DFT results

formula & symmetry & case & method & remark & axial part (A∥ − A$_{iso}$)/2 of the ⁵³Cr hyperfine tensor [MHz] \\
\hline
hafnium zirconium oxide (HfZrO$_{4}$) & Pc, No. 7 & Hf-site Cr, polar orthorhombic phase, Hf and Zr in alternate (001) planes, charge +1, spin 1/2, about C1 symmetry, nucleus: Cr with 6 O at 1.61 to 2.13 Å, part of the defect and with the most spin & r2SCAN on HSE06 geometries & transition-metal guests' couplings missed their lab check; may be spin-contaminated; the orbital term is left out, and may be large; in a test radical the isotropic part was over 25% off the all-electron value & 25.1 \\